{"compound": "triclinic InGa3Al2N3AsP2", "space_group": "No. 1", "method": "PET-OMat-S (machine-learned potential)", "G_VRH [GPa]": 43.06, "Young's modulus (Voigt–Reuss–Hill average) [GPa]": 111.3, "Γ-point frequency of the computational cell's topmost phonon branch [cm⁻¹]": 512.1, "mixing enthalpy with respect to R3 Ga4Al2N3AsP2 and R3 In4Al2N3AsP2 [meV per atom]": 42.97, "VRH Poisson's ratio": 0.292, "empirical Vickers hardness estimate [GPa]": 6.503}
{"compound": "orthorhombic Cd4ZnS4Te", "space_group": "No. 44", "method": "PET-OMat-S (machine-learned potential)", "G_VRH [GPa]": 16.70, "Young's modulus (Voigt–Reuss–Hill average) [GPa]": 45.17, "VRH Poisson's ratio": 0.352, "polycrystalline P-wave velocity [km s⁻¹]": 3.903, "polycrystalline transverse sound velocity [km s⁻¹]": 1.865, "Debye temperature ΘD from the average sound velocity [K]": 209.1}
{"compound": "monoclinic NbV3Mo2Al2", "space_group": "No. 5", "method": "PET-OMAD-S (machine-learned potential)", "G_VRH [GPa]": 73.11, "Young's modulus (Voigt–Reuss–Hill average) [GPa]": 192.2, "Γ-point frequency of the computational cell's topmost phonon branch [cm⁻¹]": 349.0, "mixing enthalpy with respect to Ama2 V2MoAl and Ama2 Nb2MoAl [meV per atom]": 8.243, "VRH Poisson's ratio": 0.315, "polycrystalline P-wave velocity [km s⁻¹]": 6.184}
{"compound": "trigonal Ti5Ni7", "space_group": "No. 164", "method": "MEAM (force field)", "G_VRH [GPa]": 54.25, "Young's modulus (Voigt–Reuss–Hill average) [GPa]": 145.8, "elastic stiffness constant C11 [GPa]": 255.2, "elastic stiffness constant C12 [GPa]": 118.5, "elastic stiffness constant C13 [GPa]": 104.0, "elastic stiffness constant C33 [GPa]": 238.1}
{"compound": "trigonal Zr3TaW8", "space_group": "No. 156", "method": "PET-OMat-S (machine-learned potential)", "G_VRH [GPa]": 73.10, "Young's modulus (Voigt–Reuss–Hill average) [GPa]": 196.4, "Γ-point frequency of the computational cell's topmost phonon branch [cm⁻¹]": 260.7, "mixing enthalpy with respect to P63/mmc TaW2 and P63/mmc ZrW2 [meV per atom]": -1.631, "VRH Poisson's ratio": 0.343, "polycrystalline P-wave velocity [km s⁻¹]": 4.604}
{"compound": "V4C2PS", "space_group": "P-6m2", "method": "PET-OMAD-S (machine-learned potential)", "G_VRH [GPa]": 138.9, "Young's modulus (Voigt–Reuss–Hill average) [GPa]": 342.0, "elastic stiffness constant C11 [GPa]": 370.1, "elastic stiffness constant C12 [GPa]": 106.0, "elastic stiffness constant C13 [GPa]": 152.2, "elastic stiffness constant C33 [GPa]": 351.2}
{"compound": "tetragonal Nb5Mo4Cu", "space_group": "No. 123", "method": "MACE-MPA-0 (machine-learned potential)", "G_VRH [GPa]": 65.49, "Young's modulus (Voigt–Reuss–Hill average) [GPa]": 178.8, "elastic stiffness constant C11 [GPa]": 392.8, "elastic stiffness constant C12 [GPa]": 137.7, "elastic stiffness constant C13 [GPa]": 142.5, "elastic stiffness constant C33 [GPa]": 363.8}
{"compound": "tetragonal CrPt5", "space_group": "No. 123", "method": "PET-OMat-S (machine-learned potential)", "G_VRH [GPa]": 75.79, "Young's modulus (Voigt–Reuss–Hill average) [GPa]": 203.9, "elastic stiffness constant C11 [GPa]": 375.2, "elastic stiffness constant C12 [GPa]": 110.6, "elastic stiffness constant C13 [GPa]": 177.7, "elastic stiffness constant C33 [GPa]": 291.6}
{"compound": "monoclinic CoPt3Cu8Al2", "space_group": "No. 6", "method": "MACE-MPA-0 (machine-learned potential)", "G_VRH [GPa]": 58.62, "Young's modulus (Voigt–Reuss–Hill average) [GPa]": 155.7, "Γ-point frequency of the computational cell's topmost phonon branch [cm⁻¹]": 380.2, "mixing enthalpy with respect to R3m Pt2Cu4Al and R3m Co2Cu4Al [meV per atom]": 11.09, "VRH Poisson's ratio": 0.328, "polycrystalline P-wave velocity [km s⁻¹]": 4.621}
{"compound": "Ca2VO4", "space_group": "Pbam", "method": "PBEsol", "G_VRH [GPa]": 76.77, "Young's modulus (Voigt–Reuss–Hill average) [GPa]": 195.1, "highest spin moment of any atom [μ_B]": 0.817, "VRH Poisson's ratio": 0.270, "polycrystalline P-wave velocity [km s⁻¹]": 7.843, "polycrystalline transverse sound velocity [km s⁻¹]": 4.400}
{"compound": "monoclinic La4AlIn3Se8", "space_group": "No. 8", "method": "PET-OMat-S (machine-learned potential)", "G_VRH [GPa]": 29.61, "Young's modulus (Voigt–Reuss–Hill average) [GPa]": 74.81, "Γ-point frequency of the computational cell's topmost phonon branch [cm⁻¹]": 289.2, "mixing enthalpy with respect to Pmc21 LaInSe2 and Pmc21 LaAlSe2 [meV per atom]": 5.170, "VRH Poisson's ratio": 0.263, "polycrystalline P-wave velocity [km s⁻¹]": 3.890}
{"compound": "monoclinic Hf3TiZr8N4", "space_group": "No. 12", "method": "SevenNet-l3i5 (machine-learned potential)", "G_VRH [GPa]": 47.65, "Young's modulus (Voigt–Reuss–Hill average) [GPa]": 126.6, "Γ-point frequency of the computational cell's topmost phonon branch [cm⁻¹]": 503.0, "mixing enthalpy with respect to Immm HfZr2N and Immm TiZr2N [meV per atom]": 6.527, "VRH Poisson's ratio": 0.328, "polycrystalline P-wave velocity [km s⁻¹]": 4.837}
{"compound": "monoclinic MnFe2PtNi2", "space_group": "No. 6", "method": "PET-OMat-S (machine-learned potential)", "G_VRH [GPa]": 71.02, "Young's modulus (Voigt–Reuss–Hill average) [GPa]": 184.6, "VRH Poisson's ratio": 0.300}
{"compound": "orthorhombic Pd2CdIn5", "space_group": "No. 38", "method": "PET-OMat-S (machine-learned potential)", "G_VRH [GPa]": 14.23, "Young's modulus (Voigt–Reuss–Hill average) [GPa]": 39.42, "Γ-point frequency of the computational cell's topmost phonon branch [cm⁻¹]": 150.2, "VRH Poisson's ratio": 0.385, "polycrystalline P-wave velocity [km s⁻¹]": 3.016, "polycrystalline transverse sound velocity [km s⁻¹]": 1.303}
{"compound": "orthorhombic Ti4GaN2", "space_group": "No. 63", "method": "SevenNet-l3i5 (machine-learned potential)", "G_VRH [GPa]": 77.90, "Young's modulus (Voigt–Reuss–Hill average) [GPa]": 202.0, "VRH Poisson's ratio": 0.296}
{"compound": "TaRu5Si4", "space_group": "P4/mmm", "method": "PBEsol", "G_VRH [GPa]": 95.68, "Young's modulus (Voigt–Reuss–Hill average) [GPa]": 257.4, "elastic stiffness constant C11 [GPa]": 496.2, "elastic stiffness constant C12 [GPa]": 153.9, "elastic stiffness constant C13 [GPa]": 190.2, "elastic stiffness constant C33 [GPa]": 430.1}